First-principles data

Sc4IrCoNi2 (space group R-3m), (11-20) surface, 6.6 Å film / hybrid DFT (HSE06) / work function: 3.74 eV